Computed values

tetragonal Cu4MnTe4 (I-42m); PET-OMat-S (machine-learned potential); VRH shear modulus G 16.06 GPa; Young's modulus (Voigt–Reuss–Hill average) 43.63 GPa; elastic modulus C11 64.53 GPa; elastic modulus C12 43.48 GPa; elastic modulus C13 43.95 GPa; elastic modulus C33 71.60 GPa
CaLa, slab model of the (110) surface, about 10 Å thick ({100} on the underlying cubic axes), with Ba for the outermost Ca; PBEsol; work function 2.53 eV
tetragonal Au3BaGe (P4/nmm); r2SCAN; mass density 11.35 g/cc; average nearest-neighbor distance 2.733 Å; avg. distance from Ge to its 5 NNs 2.585 Å
tetragonal O6TiZr2(001) surface (P42/mnm), 14.1 Å film; r2SCAN; surface energy γ 2.04 J m-2
rhombohedral Ga3ZnZr2 (R-3m), Ti(Zr) center, 1 in 8; r2SCAN+SOC; substitutional energy 0.63 eV
trigonal CoNi3Pd4 (P3m1); PET-OMat-S (machine-learned potential); lowest zone-center optical phonon frequency (negative if imaginary) 37.52 cm⁻¹
trigonal ordered Hf1.5Zr0.5N (P-3m1), W(Zr) center, 1 in 6; HSE06; substitutional energy 1.76 eV
orthorhombic Ge3Nb2Si5W2 (Pmm2), Bi(Ge) center (site 2 of 3), 1 in 6; r2SCAN; substitutional energy 2.53 eV
rhombohedral C2MgMnO6 (R-3), Fe(Mn) center, 1 in 4; TASK; total spin moment m_s of the cell 19 μ_B; largest on-site spin moment 4.669 μ_B
hexagonal NiO3Sr(10-10) surface (P63mc), 13.9 Å film; PET-OMAD-S+D3(BJ) (machine-learned potential); surface energy γ 1.00 J m-2
orthorhombic GeHfMo(100) surface (Pnma), 7.0 Å film; HSE06; near-Fermi-level density of states (DOS, window half-width ≈ 0.2 eV) 0.514 states/eV per atom
orthorhombic I3Rb(010) surface (Pnma), 13.1 Å film; HSE06; computed direct gap E_g,dir 2.833 eV
tetragonal perovskite Cl3CsSr; mBEEF; cell volume per atom 36.6 Å³ per atom
cubic BiFr3(110) surface (Fm-3m), 9.9 Å film; PBEsol (remark: doubtful); near-Fermi-level density of states (DOS, window half-width ≈ 0.2 eV) 0.659 states/eV per atom
monoclinic IrMo8Nb4Rh3 (Cm); r2SCAN+SOC; computed VBM–CBM gap 0.00 eV
orthorhombic Sc2Si3(100) surface (Fdd2), 6.7 Å film; r2SCAN; surface energy γ 1.12 J m-2
BaSrTl4O4 (P2/m); vdW-DF3-opt1; electron band mass 0.27 m_0
orthorhombic LaN2OTa(010) surface (Pbcm), 8.4 Å film; r2SCAN; conduction band minimum below the vacuum level 3.14 eV
TiNbAl2 (P4/mmm), neutral Al vacancy, 32-atom cell, from the pure elements; SevenNet-0 (machine-learned potential); energy of formation 2.65 eV
tetragonal RuTa3W2(110) surface (P4/mmm), 9.0 Å film; vdW-DF2; near-Fermi-level density of states (DOS, window half-width ≈ 0.2 eV) 0.827 states/eV per atom
rhombohedral BaCoO8Se2 (R-3); r2SCAN+rVV10; largest on-site spin moment 2.666 μ_B
tetragonal AgAuMn(110) surface (I4mm), 11.8 Å film; PBEsol (remark: doubtful); near-Fermi-level density of states (DOS, window half-width ≈ 0.2 eV) 0.448 states/eV per atom
monoclinic GeTe2(001) surface (C2/c), 11.5 Å film; AM05; conduction band minimum below the vacuum level 4.63 eV
orthorhombic Ca2Ni(001) surface (Cmcm), 4.0 Å film; LDA; work function 2.43 eV